First-principles data

At the r2SCAN+rVV10 level, trimethylaluminium adsorbed on the Ge(111) surface with each topmost Ge bonded to a single H (adsorbed as the whole molecule, 0.80 per square nanometre) shows a shortest bond from adsorbate Al to surface H of 2.00 Å and a largest change in Al-C bond length on adsorption of 0.010 Å.

At the r2SCAN+rVV10 level, AlMeCl2 adsorbed on Si(100)-(2×1), with one H on each dimer atom (adsorbed as the whole molecule, 0.85 per square nanometre) shows a shortest bond from adsorbate Al to surface H of 1.84 Å, a largest change in Al-Cl bond length on adsorption of 0.035 Å, a largest change in Al-C bond length on adsorption of 0.008 Å and a largest change in C-H bond length on adsorption of 0.004 Å.